DFT results

BiFe<sub>5</sub>Se<sub>4</sub> in Immm, No. 71; HSE (remark: not the ground state); computed VBM–CBM gap: 0.00 eV